First-principles data

We ran ωB97X-D3(BJ) on the TS of the silylation RhCl(CO)2(g) + SiH2Cl2(g) → Rh(SiHCl2)(CO)2(g) + HCl(g) (step 2 of the 2-step singlet mechanism) and found that its r(Rh–Cl) of the scissile bond is 2.41 Å, its MBO(Rh–Cl) for the bond broken during the reaction is 0.54, its r(H–Si) of the scissile bond is 2.72 Å, its MBO(H–Si) for the bond broken during the reaction is 0.00, its r(Rh–Si) for the bond made in the reaction is 2.32 Å and its Mayer bond order for the rhodium–silicon bond established in the course of the reaction is 0.85.
We ran ωB97X-D3(BJ) on the transition state of the gas-phase abstraction RhCl3 + H → RhCl2 + HCl (quartet path) and found that its r_Rh–Cl (breaking bond) is 2.29 Å, its Mayer bond order of the scissile rhodium–chlorine bond is 0.88, its H-Cl distance (forming bond) is 1.98 Å and its Mayer bond order (MBO) of the H–Cl bond being formed is 0.19.
We ran ωB97X-D3(BJ) on Rh(CH2CHCH2)3 + AlCl3 → Rh(CH2CHCH2)2Cl + Al(CH2CHCH2)Cl2 (gas-phase ligand exchange) and found that its newly formed Rh–Cl bond distance in product 1 is 2.34 Å, its Mayer's bond order for the new rhodium-chlorine bond in the first-listed product is 0.78, its Hirshfeld partial charge on the Rh atom of the first product is 0.38 e, its r(Al–C) for the bond formed in the second product is 1.94 Å, its Mayer bond order (MBO) of the newly formed Al–C bond in the second product is 1.52 and its Hirshfeld (stockholder) charge on the second product's Al atom is 0.48 e.
We ran ωB97X-D3(BJ) on gaseous RhCl(PF3)⁻ (doublet, anion of: chloro(trifluorophosphine)rhodium) and found that its interatomic distance d(Rh-Cl) is 2.361 Å, its interatomic distance d(Rh-P) is 2.061 Å and its angle Cl-Rh-P is 179 °.
When an intermediate of the gas-phase protolysis RhCl(PF3)2 + N2H4 → Rh(NH2NH)(PF3)2 + HCl (singlet, whose only reacting bonds are the old H-N and the new Rh-N) is calculated with ωB97X-D3(BJ), the r(Rh–Cl) of the scissile bond is 3.90 Å, the MBO(Rh–Cl) for the bond broken during the reaction is 0.06, the r(H–N) of the scissile bond is 1.06 Å, the MBO(H–N) for the bond broken during the reaction is 0.80, the r(Rh–N) for the bond made in the reaction is 2.06 Å and the Mayer bond order for the rhodium–nitrogen bond established in the course of the reaction is 1.10.
When the gas-phase silylation RhCl3 + Si2H6 → Rh(SiH3)Cl2 + SiH3Cl is calculated with ωB97X-D3(BJ) (remark: a ground state's spin is unsure), the distance between the Rh and Cl atoms of the reacting bond in the first reactant is 2.16 Å, the MBO of the reacting Rh–Cl bond in reactant 1 is 1.09 and the q_Hirshfeld(Rh) in the first reactant is 0.47 e.
When gaseous RhCl (name: rhodium monochloride) is calculated with ωB97X-D3(BJ), the interatomic distance d(Rh-Cl) is 2.271 Å.
We ran ωB97X-D3(BJ) on the gas-phase protolysis Rh(C2H4)2Cp + HCl → Rh(C2H4)2Cl + CpH and found that its newly formed Rh–Cl bond distance in product 1 is 2.27 Å, its Mayer's bond order for the new rhodium-chlorine bond in the first-listed product is 0.83, its Hirshfeld partial charge on the Rh atom of the first product is 0.38 e, its r(H–C) for the bond formed in the second product is 1.11 Å and its Mayer bond order (MBO) of the newly formed H–C bond in the second product is 0.92.
When the protolytic elimination of HCl from RhCl3 + HCOOH to form Rh(HCOO)Cl2 in the gas phase is calculated with ωB97X-D3(BJ) (remark: a ground state's spin is unsure), the distance between the Rh and Cl atoms of the reacting bond in the first reactant is 2.16 Å, the MBO of the reacting Rh–Cl bond in reactant 1 is 1.09 and the q_Hirshfeld(Rh) in the first reactant is 0.47 e.
When RhF6 + SiH2Cl2 → RhClF5 + SiH2ClF (gas-phase ligand exchange) is calculated with ωB97X-D3(BJ), the newly formed Rh–Cl bond distance in product 1 is 2.37 Å, the Mayer's bond order for the new rhodium-chlorine bond in the first-listed product is 0.64, the Hirshfeld partial charge on the Rh atom of the first product is 0.86 e, the r(Si–F) for the bond formed in the second product is 1.59 Å, the Mayer bond order (MBO) of the newly formed Si–F bond in the second product is 1.11 and the Hirshfeld (stockholder) charge on the second product's Si atom is 0.44 e.
We ran ωB97X-D3(BJ) on the gas-phase insertion reaction of SiF2 with RhCl(CO)2 giving Rh(SiClF2)(CO)2 and found that its distance between the Rh and Cl atoms of the reacting bond in the first reactant is 2.24 Å, its MBO of the reacting Rh–Cl bond in reactant 1 is 0.84 and its q_Hirshfeld(Rh) in the first reactant is 0.27 e.
We ran ωB97X-D3(BJ) on Rh(CH2CHCH2)3 + BCl3 → Rh(CH2CHCH2)2Cl + BCl2CH2CHCH2 (gas-phase ligand exchange) and found that its newly formed Rh–Cl bond distance in product 1 is 2.34 Å, its Mayer's bond order for the new rhodium-chlorine bond in the first-listed product is 0.78, its Hirshfeld partial charge on the Rh atom of the first product is 0.38 e, its r(B–C) for the bond formed in the second product is 1.57 Å, its Mayer bond order (MBO) of the newly formed B–C bond in the second product is 1.14 and its Hirshfeld (stockholder) charge on the second product's B atom is 0.18 e.